At the r²SCAN level, sodium metasilicate [Cmc21] shows a mass density of 2.65 g/cc, a formation energy with respect to competing phases of -46 meV atom⁻¹ and an atomization energy per atom of 5.11 eV per atom. In the lab, it shows a density of 2.61 g/cm³ (orthorhombic, 293 K).
According to r²SCAN+rVV10, zinc-blende indium antimonide(110) has a surface energy per unit area of 0.55 J/m².
According to r²SCAN+rVV10, Ti4SiN3 [P63/mmc] has a rigidity modulus of 153 GPa and a tensile modulus of 378 GPa.
According to r²SCAN, Hf3Si2 [P4/mbm] has a heat of formation of -0.84 eV per atom.
At the r²SCAN level, Pt5La(0001) [P6/mmm] shows a surface energy per unit area of 1.88 J/m².
At the HSE level, PtK2Te2 [Immm] shows a theoretical direct band gap of 2.20 eV and a theoretical fundamental gap including spin–orbit effects of 1.39 eV.
According to r²SCAN, IrLa [P63/mmc] has a magnetic moment per atom of 0.00 Bohr magnetons per atom.
At the r²SCAN level, AlRh2Ca2 [Immm] shows a theoretical energy band gap of 0.00 eV.
At the r²SCAN level, GeSiON2 [Cm] shows a heat of formation of -1.24 eV per atom.
At the r²SCAN level, Cu9BaSi4 [I4/mcm] shows a heat of formation of -0.22 eV per atom.
According to r²SCAN, BiCa2F2(103) [I4/mmm] has an E_vac − E_F of 3.26 eV.
According to B3LYP, ordered Hg0.125Zn1.875GaO2N [P1] has a theoretical fundamental gap including spin–orbit effects of 2.61 eV, a mass density of 5.92 g/cc and a formation energy with respect to competing phases of 73 meV atom⁻¹.
At the r²SCAN level, RuInO4 [P21/c] shows a magnetovolume expansion of 1.00 % and a unit-cell deformation Σ_M between spin-polarised and non-spin-polarised structures of 0.62 %.
At the an optimally tuned hybrid (PBE-based) level, HgRb4Se3 [Cc] shows a tuned short-range Fock exchange fraction α of 36.2 % and a Wannier function spread (tuning orbital) of 2.87 Å².
At the r²SCAN+U+rVV10 level, MnTaOF5·4H2O [P21] (remark: the magnetic order is undecided) shows a maximum magnetic moment on an individual atom of 4.20 Bohr magnetons, a saturation magnetic polarisation J_s of 0.29 T and a lowest energy among non-FM spin configurations, referenced to FM of -1 meV per magnetic atom.
At the r²SCAN level, AgInS2 [Pna21] shows an incompressibility of 58 GPa. In the lab, AgInS2 (chalcopyrite, I-42d) shows a bulk modulus of 54.1 GPa.
At the DD-r²SCANH level, grossular garnet Al2Ca3Si3O12 shows a bandgap difference (lowest direct − fundamental, DD-r2SCANH) of 0.00 eV.
According to r²SCAN, Bi12In3CrO28 [P1] (remark: the magnetic order is undecided) has a magnetic moment per atom of 0.02 Bohr magnetons per atom.
According to r²SCAN, a neutral O vacancy in HfZr3O8 [I-42m] (O-rich) has a ΔE_f of 6.21 eV.
At the r²SCAN+rVV10 level, NaLa2Ag3Te8 [P4mm] shows an atomic volume of 28.8 A^3/atom.
At the r²SCAN level, TcPd15Se32 [P-1] shows a heat of formation of -0.29 eV per atom.
At the r²SCAN+rVV10 level, the (20-1) surface of Sb2N5F11 [C2/c] shows a surface energy per unit area of 0.14 J/m².
According to r²SCAN+U+rVV10, CaMnGe2O6 [C2/c] has a rigidity modulus of 49 GPa and a tensile modulus of 128 GPa.
At the r²SCAN level, Al8Cu [I4/mmm] shows a heat of formation of -0.04 eV per atom.
At the r²SCAN level, Ti2RhMn2S8 [C2/m] shows a maximum magnetic moment on an individual atom of 3.74 Bohr magnetons, a saturation magnetic polarisation J_s of 0.00 T and a lowest energy among non-FM spin configurations, referenced to FM of -86.2 meV per magnetic atom.
At the r²SCAN level, GaInMgO4 [R3m] shows a heat of formation of -2.25 eV per atom.
According to r²SCANh, Ag24P7NSe32 [Cm] has a theoretical fundamental gap including spin–orbit effects of 0.96 eV, a mass density of 5.75 g/cc and a formation energy with respect to competing phases of 58 meV atom⁻¹.
At the r²SCAN level, Ni3Ga2TiO8 [R-3m] shows a magnetic moment per atom of 0.00 Bohr magnetons per atom.
At the r²SCAN level, Sr3HoRhO6 [R-3c] shows a rigidity modulus of 66 GPa and a tensile modulus of 168 GPa.
According to r²SCAN, Sc6N5 [C2/m] has a mass density of 4.09 g/cc, a formation energy with respect to competing phases of -18 meV atom⁻¹, an atomization energy per atom of 6.38 eV per atom and a total density of states (TDOS) at E_F of 0.20 per eV per atom.
According to RPBE, Ga2Ag4Ba(041) [Cmmm] has an adsorption energy of atomic sulfur at the GGA-RPBE level of -1.522 eV.
At the r²SCAN level, Ir3Al2C [P4132] (no spin) shows a heat of formation of -0.13 eV per atom.